First-principles data

Within r2SCAN+rVV10, TaCaO$_{2}$N in #9 is found to have a crystallographic density D$_{x}$ of 7.23 g/cm³, a decomposition energy ΔE$_{d}$ (compound minus competing phases) of 9 meV per atom and a cohesion energy of 6.93 eV/atom.
Within r2SCAN+rVV10, PbCs$_{2}$ClF$_{3}$ in #107 (remark: without LO-TO splitting) is found to have a highest optical phonon frequency at Γ of 301 cm-1.